Simulation summary

amorphous SiO2 with a surface Si-CH3 density of 4.1 nm⁻², etch step (*O)3Si(CH3) + HF(g) + HF(g) → (*O)3SiF + CH4(g) + HF(g) (HF replacing CH3, with a second HF as the proton's relay), at the silicon atom originally bound to oxygen at 1.61, 1.64 and 1.66 Å and to carbon at 1.84 Å, with the 1.84 Å bond being cleaved, 1.45 nm² slab model / rev-vdW-DF2//r2SCAN+rVV10 (remark: not checked against measurements; one patch of a glass that a learned potential made; one site of one small amorphous model) / E(slab with both reactants co-adsorbed) − E(slab) − ΣE(isolated molecules): -0.92 eV